Computed values

Compound; Space group; Method; Result
NaGd(SO4)2·H2O; P3_221, #154; DFT-r2SCAN; "convex hull distance ΔE_hull 0.0 meV atom⁻¹; cohesive energy of the solid 4.75 eV per atom; theoretical density 3.71 g/cm³"
OsGaO4; I4_1md, #109; DFT-r2SCAN; "real permittivity ε′ at 633 nm 4.8; dielectric loss factor ε″ at 633 nm wavelength 12"
Au4Sc3Y; R-3m, #166; DFT-r2SCAN; "R(450 nm) 31 %; R(550 nm) 35 %; R(633 nm) 52 %; R(650 nm) 53 %"
IrMnSe4; P2/m, #10; DFT-HSE06; calculated energy gap 0.0 eV